| crystal | symmetry | case | theory | remark | result |
|---|---|---|---|---|---|
| monoclinic HfO2 | P21/c | Zr on Hf's site, neutral, 1e20 defects/cm³, 300 K, relaxation-time approximation | HSE06 (partly with r²SCAN force constants) + T-matrix and Boltzmann transport | the same calculation in r2SCAN missed its lab check; the host's anharmonic force constants fit less well than usual | phonon frequency (below which 50% of the heat is carried) 2.3 THz; phonon mean free path (below which 50% of the heat is carried) 42 nm |
| wurtzite AlN | P63mc | Y on Al's site, neutral, 1e20 defects/cm³, 300 K, relaxation-time approximation | HSE06 (partly with r²SCAN force constants) + T-matrix and Boltzmann transport | the same calculation in r2SCAN missed its lab check | phonon frequency (below which 50% of the heat is carried) 6.0 THz; phonon mean free path (below which 50% of the heat is carried) 76 nm |
| 3C-SiC | F-43m | gold at an interstitial site (Au_i), charge +1, no free-carrier scattering, 1e20 defects/cm³, 300 K, relaxation-time approximation | r²SCAN + T-matrix and Boltzmann transport | this method missed its lab check on dopants that give free carriers; the defect's scattering is probably a little low | phonon frequency (below which 50% of the heat is carried) 5.4 THz; phonon mean free path (below which 50% of the heat is carried) 130 nm |
| C | Fd-3m | O on C's site, charge -2, no free-carrier scattering, 1e20 defects/cm³, 300 K, relaxation-time approximation | r²SCAN + T-matrix and Boltzmann transport | this method missed its lab check on dopants that give free carriers | phonon frequency (below which 50% of the heat is carried) 5.4 THz; phonon mean free path (below which 50% of the heat is carried) 1900 nm |
| zinc blende GaAs | - | nitrogen at an interstitial site (N_i), charge -1, no free-carrier scattering, 1e20 defects/cm³, 300 K, relaxation-time approximation | r²SCAN + T-matrix and Boltzmann transport | this method missed its lab check on dopants that give free carriers; the defect's scattering is probably a little low; rough, as an atom is too loosely held to be harmonic | phonon frequency (below which 50% of the heat is carried) 2.3 THz; phonon mean free path (below which 50% of the heat is carried) 69 nm |
| zinc-blende InP | F-43m | Hf on In's site, charge +1, no free-carrier scattering, 1e20 defects/cm³, 300 K, relaxation-time approximation | PBEsol (partly with r²SCAN force constants) + T-matrix and Boltzmann transport | the same calculation in r2SCAN missed its lab check on dopants that give free carriers; the defect's scattering is probably a little low | phonon frequency (below which 50% of the heat is carried) 1.2 THz; phonon mean free path (below which 50% of the heat is carried) 290 nm |
| bixbyite In2O3 | Ia-3 | Si on In's site, S6-symmetric In site, charge +1, no free-carrier scattering, 1e20 defects/cm³, 300 K, relaxation-time approximation | r²SCAN + T-matrix and Boltzmann transport | this method missed its lab check on dopants that give free carriers; the defect's scattering is probably a little low | phonon frequency (below which 50% of the heat is carried) 1.5 THz; phonon mean free path (below which 50% of the heat is carried) 130 nm |
| c-BN | - | nitrogen-site fluorine (F_N), charge +1, 1 unpaired electron, no free-carrier scattering, 1e20 defects/cm³, 300 K, relaxation-time approximation | HSE06 (partly with r²SCAN force constants) + T-matrix and Boltzmann transport | the same calculation in r2SCAN missed its lab check on dopants that give free carriers; the defect's scattering is probably a little low; leaves out scattering by the defect's spin or reorientation; from a small supercell, whose images affect the defect strongly; rough, as an atom is too loosely held to be harmonic; rough, as its distortion may be an artifact of one k-point | phonon frequency (below which 50% of the heat is carried) 11 THz; phonon mean free path (below which 50% of the heat is carried) 110 nm |
| zinc blende InAs | F-43m | fluorine at an interstitial site (F_i), charge -1, no free-carrier scattering, 1e20 defects/cm³, 300 K, relaxation-time approximation | r²SCAN + T-matrix and Boltzmann transport | this method missed its lab check on dopants that give free carriers; the defect's scattering is probably a little low; the host's gap nearly or wholly closes in this functional | phonon frequency (below which 50% of the heat is carried) 0.97 THz; phonon mean free path (below which 50% of the heat is carried) 400 nm |
| MgO | Fm-3m | magnesium-site lanthanum (La_Mg), charge +1, no free-carrier scattering, 1e20 defects/cm³, 300 K, relaxation-time approximation | r²SCAN + T-matrix and Boltzmann transport | this method missed its lab check on dopants that give free carriers; the defect's scattering is probably a little low | phonon frequency (below which 50% of the heat is carried) 6.3 THz; phonon mean free path (below which 50% of the heat is carried) 20 nm |
| wurtzite ZnO | P6_3mc | 300 K, relaxation-time approximation | r²SCAN + Boltzmann transport (3- and 4-phonon and isotope scattering) | - | phonon frequency (below which 10% of the heat is carried) 0.88 THz; phonon frequency (below which 50% of the heat is carried) 2.3 THz; phonon frequency (below which 90% of the heat is carried) 4.8 THz |
| alpha-Al2O3 | R-3c | oxygen-site silicon (Si_O), charge +4, Si relaxed off the site, like an interstitial beside a vacancy, no free-carrier scattering, 1e20 defects/cm³, 300 K, relaxation-time approximation | HSE06 (partly with r²SCAN force constants) + T-matrix and Boltzmann transport | the same calculation in r2SCAN missed its lab check on dopants that give free carriers; the defect's scattering is probably a little low | phonon frequency (below which 50% of the heat is carried) 3.6 THz; phonon mean free path (below which 50% of the heat is carried) 51 nm |
| wurtzite GaN | P6_3mc | copper at an interstitial site (Cu_i), charge +1, no free-carrier scattering, 1e20 defects/cm³, 300 K, relaxation-time approximation | r²SCAN + T-matrix and Boltzmann transport | this method missed its lab check on dopants that give free carriers; the defect's scattering is probably a little low | phonon frequency (below which 50% of the heat is carried) 2.0 THz; phonon mean free path (below which 50% of the heat is carried) 880 nm |
| alpha-Ga2O3 | R-3c | As on O's site, charge -1, no free-carrier scattering, 1e20 defects/cm³, 300 K, relaxation-time approximation | HSE06 (partly with r²SCAN force constants) + T-matrix and Boltzmann transport | the same calculation in r2SCAN missed its lab check on dopants that give free carriers; the defect's scattering is probably a little low | phonon frequency (below which 50% of the heat is carried) 2.6 THz; phonon mean free path (below which 50% of the heat is carried) 34 nm |
| diamond cubic Si | Fd-3m | interstitial Cl, charge +1, no free-carrier scattering, 1e20 defects/cm³, 300 K, relaxation-time approximation | PBEsol (partly with r²SCAN force constants) + T-matrix and Boltzmann transport | the same calculation in r2SCAN missed its lab check on dopants that give free carriers; from a small supercell, whose images affect the defect strongly; rough, as an atom is too loosely held to be harmonic | phonon frequency (below which 50% of the heat is carried) 1.7 THz; phonon mean free path (below which 50% of the heat is carried) 1100 nm |
| zinc blende GaP | - | phosphorus-site arsenic (As_P), neutral, 1e20 defects/cm³, 300 K, relaxation-time approximation | PBEsol (partly with r²SCAN force constants) + T-matrix and Boltzmann transport | the same calculation in r2SCAN missed its lab check | phonon frequency (below which 50% of the heat is carried) 1.8 THz; phonon mean free path (below which 50% of the heat is carried) 570 nm |